Simulation summary

Y₂ScGaN₄ (space group R3̄m, No. 166) by PBEsol => theoretical band gap 0.50 eV
Sn₂S₃Se (space group P2₁/m, No. 11) by HSEsol (remark: doubtful: it includes the strain energy of another functional's geometry) => energy per atom referenced to the P2/m atomic arrangement -1.050 meV/atom